formula & case & functional & remark & thermodynamically stable charge state for all Fermi levels in the gap of amorphous HfO2 [e] \\
\hline
near-interfacial V_O defect containing 2 added F atoms, a-HfO2 on a-SiO2 & 0.3 Å deep in a-HfO2, measured from interface 1 & HISS & one site in one model; shallow levels aren't counted & 0.00 \\